Simulation summary

CoGa(110) [Pm-3m] on a HfO2(110) [Pca2_1] substrate by r2SCAN+rVV10 (remark: this method failed a lab check: work of separation) -> work of separation 1.81 J/m²
Tm2O2S(0001) [P-3m1] on an YVO4(100) [I4_1/amd] substrate by r2SCAN+rVV10 -> work of separation 0.92 J/m², shortest distance across 2.23 Å, interface dipole -0.28 eV
CrB(111) [Cmcm] on a HfS2(0001) [P-3m1] substrate by r2SCAN+rVV10 (remark: this method failed a lab check: work of separation) -> work of separation 0.63 J/m²
Ru(0001) [P6_3/mmc] on a Ta2C(0001) [P-3m1] substrate by r2SCAN+rVV10 -> work of separation 6.15 J/m², shortest distance across 2.52 Å, contact potential 0.10 eV
YOF(0001) [R-3m] on a TiO2(110) [P4_2/mnm] substrate by r2SCAN+rVV10 -> work of separation 0.73 J/m², shortest distance across 1.93 Å, interface dipole -0.91 eV
P42/mnm TiO2(100) on P42/mnm ZnSb2O6(100) by r2SCAN+rVV10 -> work of separation 2.80 J/m², shortest distance across 1.90 Å, interface dipole -0.69 eV
CaAg(010) [Cmcm] on a MoS2(0001) [P6_3/mmc] substrate by r2SCAN+rVV10 (remark: this method failed a lab check: work of separation) -> work of separation 0.97 J/m²
MgTiO3(0001) [R-3] on an OsAl2(101) [I4/mmm] substrate by r2SCAN+rVV10 -> work of separation 1.87 J/m², shortest distance across 1.84 Å, interface dipole -1.73 eV
Re(0001) coating on Ti-terminated TiB2(0001) (aluminium diboride type) by r2SCAN+rVV10 -> work of separation 5.38 J/m², work of adhesion (at most twice the metal's surface energy) 5.38 J/m², contact angle 47 degrees, spacing 2.34 Å
InAs(110) [F-43m] on an AlInAs2(100) [P-4m2] [zincblende (110)] substrate, coincidence cell 3 by r2SCAN+rVV10 -> work of separation 0.90 J/m², shortest distance across 2.45 Å, interface dipole -0.19 eV
Ta3AlC2(0001) [P6_3/mmc] on a Sb2Te3(0001) [R-3m] substrate by r2SCAN+rVV10 (remark: this method failed a lab check: work of separation) -> work of separation 1.82 J/m²
CoAl(100) [Pm-3m] on a TiN(100) [Fm-3m] substrate by r2SCAN+rVV10 -> work of separation 3.42 J/m², shortest distance across 1.91 Å, contact potential 1.49 eV
Si(100) [Fd-3m] on a RuSe2(100) [Pa-3] substrate by r2SCAN+rVV10 -> work of separation 1.94 J/m², shortest distance across 2.30 Å, interface dipole 0.29 eV
YSi2(11-20) [P6/mmm] on a KErS2(0001) [R-3m] substrate by r2SCAN+rVV10 (remark: this method failed a lab check: work of separation) -> work of separation 0.44 J/m²
Au(111) coating on SrHfO3(001) (orthorhombic perovskite type) by r2SCAN+rVV10 (remark: this method failed a lab check: a work of adhesion's change between two substrates) -> work of separation 0.85 J/m², work of adhesion (at most twice the metal's surface energy) 0.85 J/m², contact angle 108 degrees
Ag(111) coating on Nb2O5(111) (B-type pentoxide type) by r2SCAN+rVV10 (remark: this method failed a lab check: a work of adhesion's change between two substrates) -> work of separation 0.62 J/m², work of adhesion (at most twice the metal's surface energy) 0.62 J/m², contact angle 120 degrees
Pnma PbBr2(001) on R3m MoS2(0001) by r2SCAN+rVV10 -> work of separation 0.25 J/m², shortest distance across 3.30 Å, interface dipole -0.06 eV
Co2Si(001) [Pnma] on a LaYO3(001) [Pnma] substrate by r2SCAN+rVV10 (remark: this method failed a lab check: work of separation) -> work of separation 2.03 J/m²
AgMg(110) coating on Sr-terminated SrHfO3(101) (orthorhombic perovskite type) by r2SCAN+rVV10 (remark: this method failed a lab check: a work of adhesion's change between two substrates) -> work of separation 0.82 J/m², work of adhesion (at most twice the metal's surface energy) 0.82 J/m², contact angle 104 degrees
Cu(111) [Fm-3m] on a Si3N4(0001) [P6_3/m] substrate by r2SCAN+rVV10 (remark: this method failed a lab check: work of separation) -> work of separation 2.24 J/m²
Cs2TeCl6(111) [Fm-3m] on a CaAgP(10-10) [P-62m] substrate by r2SCAN+rVV10 -> work of separation 0.94 J/m², shortest distance across 2.69 Å, interface dipole 0.50 eV
HfO2(100) [P4_2/nmc] on a TiO2(110) [P4_2/mnm] substrate by r2SCAN+rVV10 -> work of separation 1.47 J/m², shortest distance across 1.73 Å, interface dipole -1.46 eV
AuSn4(001) [Ccce] on a Cu2SnTe3(010) [Imm2] substrate by r2SCAN+rVV10 -> work of separation 0.54 J/m², shortest distance across 2.55 Å, contact potential -0.29 eV
Li2PdO2(011) [Immm] on a LiNbO2(0001) [P6_3/mmc] substrate by r2SCAN+rVV10 -> work of separation 1.41 J/m², shortest distance across 1.93 Å, interface dipole 0.80 eV